First-principles data

antiferrodistortive SrTiO3, cadmium-for-titanium substitution, charge -1, spin 1/2, about C1 symmetry, nucleus: O with 1 Ti at 1.81 Å, 1 Cd at 2.14 Å and 4 Sr at 2.58 to 3.04 Å, 5.01 Å from the atom with the most spin
functional: DFT-HSE06
remark: this charge is never the stable one; some of the distortion may be the host's own
integrated p spin density inside the atomic PAW sphere: 0.011 electrons

V_O near the a-HfO2/a-SiO2 interface, 1.3 Å into the amorphous HfO2 from interface 2, total charge 0, reaction: the O vacancy + H2 → 2 H on its cations
functional: HISS
remark: one path at one site in one model; not checked against measurements
E_a (forward): 0.22 eV
reverse reaction barrier: 2.59 eV
energy difference between final and initial states, E_f − E_i: -2.37 eV

amorphous ternary oxide containing gallium and zinc in a mole ratio of 2 to 1, O atom (bonded to 2 Ga and 1 Zn; 3.78 Å from the defect) at interstitial H (charge -1; as a hydroxyl; nearest metals Ga at 2.5 Å, Zn at 2.5 Å, Zn at 2.5 Å, Zn at 2.6 Å and Ga at 2.7 Å)
functional: LAK on r²SCAN geometries
remark: such values missed their lab check; a learned potential made the glass; metals trap two of the electrons; includes a lasting rearrangement of the glass
¹⁷O quadrupole coupling constant (C_Q): 4.78 MHz

free-standing (0001)-cut membrane of corundum-structured Al2O3 (R-3c) comprising 7 cationic layers, 2×2 surface cell of 78 Å² with 1 La on Al sites in the outermost cation layer, unterminated, Miller indices referred to a 4.8 × 4.8 × 13.0 Å cell
functional: one-shot HSE06 on r²SCAN+rVV10 orbitals and geometries
remark: not checked against measurements
solution energy (taking up hexagonal La2O3 and giving off corundum): -0.141 eV per La

interstitial O near the a-Al2O3/a-InGa3Zn2O8 interface, depth of 6.9 Å in amorphous InGa3Zn2O8 from interface 2, 2 O neighbor(s) in charge state +2, 1 Ga and 2 In neighbor(s) in charge state -2
functional: DFT-r2SCAN
remark: one site in one model; the same calculation in HSE06 missed its lab check
E_t − E_v (+2/+1), a-InGa3Zn2O8: 0.22 eV
E_t − E_v (+1/0), a-InGa3Zn2O8: 0.72 eV

gaseous P(NH2)3, name: triaminophosphine
functional: G0W0@ωB97X-D3(BJ)//ωB97X-D3(BJ)
binding energy of occupied level 1 counted down from the HOMO, degenerate levels counted once: 8.5 eV
binding energy of occupied level 2 counted down from the HOMO, degenerate levels counted once: 9.6 eV
binding energy of occupied level 3 counted down from the HOMO, degenerate levels counted once: 11.0 eV
binding energy of occupied level 4 counted down from the HOMO, degenerate levels counted once: 11.7 eV
binding energy of occupied level 5 counted down from the HOMO, degenerate levels counted once: 14.1 eV
binding energy of occupied level 6 counted down from the HOMO, degenerate levels counted once: 14.9 eV

amorphous ternary oxide containing gallium and zinc in a mole ratio of 1 to 1, O atom (of a hydroxyl; neighbours Ga at 1.88 Å (which has 4 O), Zn at 2.00 Å (5 O); H at 0.966 Å; 0.97 Å from the defect) at interstitial H (charge +1; as a hydroxyl; nearest metals Ga at 2.4 Å, Zn at 2.4 Å, Ga at 3.0 Å, Zn at 3.1 Å and Zn at 3.5 Å)
functional: HSE06 ΔSCF on r²SCAN geometries
remark: a learned potential made the glass; without the cell's charged background, about 0.2 eV higher per unit of positive charge
ΔBE(O 1s) relative to the O mean in the defect-free film: 2.01 eV

the reaction Al(C2H5)(Cp)* → Al(C2H5)* + (Cp)* on Al/Cu-terminated η2-CuAl(001) (axes b < c < a)
functional: harmonic transition-state theory on r²SCAN+rVV10//rev-vdW-DF2
remark: the same calculation in rev-vdW-DF2 missed its lab check on barriers
log10 k_fwd (s⁻¹) at 200 °C: 11.4
log10 k_fwd (s⁻¹) at 300 °C: 11.6
log10 k_fwd (s⁻¹) at 400 °C: 11.7
lg(k_rev/s⁻¹) at 300 °C, site-normalised, unit coverages: 7.9

interstitial O near the interfaces of the Si(001)/SiO2/ZrO2 stack, 1.5 Å into the amorphous SiO2 from interface 3, the second interface of SiO2 with ZrO2, bonded to 1 O + 1 Si at charge 0, bonded to 2 Si at charge -2
functional: DFT-r2SCAN
remark: one site in one model; not converged with the cell's size; the same calculation in HSE06 missed its lab check
effective Hubbard correlation energy U of the defect at charge -1: -0.66 eV

Cl dopant at the O site of amorphous In-Zn-O with cation ratio In:Zn = 1:2
functional: HSE06 (relaxed in HSE06)
remark: a learned potential made the glass; not checked against measurements; the sites that gave a value needn't be typical; some of the neutral vacancies are shallow in r2SCAN, and may ionise in a larger cell
standard deviation over sites of the Fermi level, counted upwards from the conduction band minimum, at which the ion takes two electrons and parts into a neutral O vacancy and a distant ion (charge +1): 0.19 eV

hexagonal La2O3 [P-3m1], nitrogen–hydrogen complex (N_{O}–H_{i}), charge -1, spin 1/2, on the O site with 6 La at a mean 2.73 Å, about C3v symmetry, nucleus: O with 4 La at 2.30 to 2.42 Å and 1 H at 2.64 Å, 2.64 Å from the atom with the most spin, mean of 3 alike
functional: r²SCAN on HSE06 geometries
remark: this charge is never the stable one
¹⁷O C_Q: 0.95 MHz
site spin magnetisation (Voronoi-cell integration): 0.043 electrons

amorphous In-Ga oxide (In:Ga = 1:2), Ga atom (bonded to 4 O; 3.50 Å from the defect) at an O vacancy holding one H (charge +1; as H on metal; the missing O was bonded to 2 In and 1 Ga; nearest metals Ga at 1.9 Å, In at 2.7 Å, Ga at 3.0 Å, Ga at 3.2 Å and In at 3.2 Å)
functional: DFT-r2SCAN
remark: not checked against measurements; a learned potential made the glass; without the cell's charged background, about 0.2 eV higher per unit of positive charge; with the core hole its sign may differ
initial-state Ga 1s binding energy relative to the average for gallium in the defect-free film: 0.17 eV
initial-state chemical shift of the Ga 1s XPS binding energy from the same atom's defect-free value: -0.07 eV

monoclinic As2Se3 [P21/c], bismuth-for-selenium substitution, 4e Wyckoff site, 2 As neighbours, mean distance 2.45 Å
functional: DD-RSH-CAM
remark: a charge may not be stable; a further charge may be stable; this method missed its lab check
highest stable charge state: 3 e

Pca2_1 Hf0.5Zr0.5O2 (100) slab in vacuum (6 cation layers), polarization along c, layer-ordered Hf/Zr, 1×2 surface cell, clean faces, 2 Nd on Hf sites and 1 O vacancy per 51 Å², dopants in the second cation layer on the side whose vacuum level was lower in the undoped film
functional: r²SCAN+rVV10
remark: not checked against measurements; the doped film is only metastable
E_sol, Nd from hexagonal Nd2O3, monoclinic HfO2 given off: 0.698 eV per Nd
change in vacuum level difference upon doping (initially higher-E_vac face minus initially lower-E_vac face): 0.84 eV

anatase TiO2(001) hydroxylated to 4.7 terminal OH groups/nm², Ta atom (in C10H31N5Ta; bonded to 5 N, and to O of the surface) of reacted Ta(NMe2)5 (turned into C10H31N5Ta (with H from the slab, on O)), adsorption density 0.78 nm⁻²
functional: r²SCAN on r²SCAN+rVV10 geometries
remark: the real surface's full reconstruction is left out; other products may be lower
Ta Bader charge (ground state): 2.63 e
Bader charge on Ta in the core-hole state, including the charge of the hole: 2.34 e
extra electrons in the adsorbate's Bader volumes with the core hole relative to the ground state (overestimate of charge transfer): 0.16

TiSi2(131) surface step SiI2N(CH3)2(ad) → SiIN(CH3)2(ad) + I(ad) (Strukturbericht C54, Si/Ti-terminated, cell edges a < b < c)
functional: r²SCAN+rVV10//rev-vdW-DF2
remark: not checked against measurements; an adsorbate has partly split; a bond is so stretched that an adsorbate may be little more than its pieces
reaction energy E_rxn, non-interacting separate adsorbates: -1.53 eV

gas-phase silylation ScCp2Cl + Si2H6 → Sc(SiH3)Cp2 + SiH3Cl
functional: transition-state theory with Eckart tunneling on r²SCAN-D4//ωB97X-D3(BJ)
remark: not checked against measurements
log10 of the high-pressure-limit rate constant (cm³ molecule⁻¹ s⁻¹) at 100 °C: -30.4
log10 of the high-pressure-limit rate constant (cm³ molecule⁻¹ s⁻¹) at 200 °C: -27.4
log10 of the high-pressure-limit rate constant (cm³ molecule⁻¹ s⁻¹) at 300 °C: -25.4
log10 of the high-pressure-limit rate constant (cm³ molecule⁻¹ s⁻¹) at 400 °C: -24.0

β-Si3N4(0001) with no adsorbed species, band of the antisymmetric N-C stretch of CH3 bonded to N (mixed with the rock of CH3 bonded to N; one mode per cell) at the reacting site after the step SiMe3(NMe2) → SiMe3* + NMe2*, cell covering 1.5 square nanometres
functional: r²SCAN+rVV10
remark: not checked against measurements; the product may have lower forms
infrared band strength per cell for out-of-plane polarisation: 0.1 km/mol

monoclinic Ga2O3, interstitial chlorine, μ_i = μ_i(pure element) for every species
functional: DFT-HSE06
remark: a lower state may be missing; not checked against measurements
E_f(q = +3, E_F = E_VBM): 0.90 eV

CH3CH_ads → CH3C_ads + H_ads on aluminum-terminated NiAl(100)
functional: rev-vdW-DF2
remark: not checked against measurements
reaction energy E_rxn, non-interacting separate adsorbates: 0.08 eV

monoclinic ZrO2 [P21/c], F on O's site next to Sr on Zr's site, charge 0, spin 1/2, on the O site with 3 Zr at a mean 2.09 Å, about C1 symmetry, nucleus: Zr with 7 O at 1.99 to 2.37 Å, 2.12 Å from the atom with the most spin
functional: DFT-HSE06
remark: this charge is never the stable one; the isotropic part lacks core polarization
⁹¹Zr anisotropic hyperfine coupling constant b (A∥ = a + 2b): -1.10 MHz

amorphous ternary oxide containing indium and zinc in a mole ratio of 1 to 1, O atom (bonded to 2 In and 1 Zn; 1.82 Å from the defect) at interstitial H (charge -1; as a hydroxyl; nearest metals Zn at 2.5 Å, Zn at 2.6 Å, Zn at 2.7 Å, In at 2.9 Å and Zn at 3.2 Å)
functional: DFT-r2SCAN
remark: such values missed their lab check; a learned potential made the glass; it may ionize in a larger cell; metals trap two of the electrons, and in HSE06 such forms are almost never as stable as charge +1
¹⁷O quadrupole coupling constant (C_Q): 3.27 MHz
quadrupolar asymmetry: 0.10

subsurface interstitial B under the Rh(110) surface, 1.6 B atoms/nm², most stable site up to 2.15 Å deep
functional: RPBE on rescaled rev-vdW-DF2 geometries
remark: the same calculation in rev-vdW-DF2 missed its lab check on pure metals; a host atom moved far off its site
incorporation energy of B with μ_B = E(BH3) − 3/2 E(H2) (gas-phase molecules, negative when exothermic): -1.17 eV
energy referenced to boron adsorbed on the surface: 0.38 eV

rutile GeO2 (P42/mnm) doped with F on 1.04% of the O sites (7.5×10²⁰ cm⁻³), periodically doped with neutral impurities, r2SCAN cell parameters from before doping, excluding SOC
functional: TASK on r²SCAN geometries
remark: the same calculation in HSE06 missed its lab check
optical effective mass along the c axis (undoped host, rigid bands, same electron concentration): 0.375 m₀
m*_opt ⊥ c (undoped host, rigid bands, same n): 0.460 m₀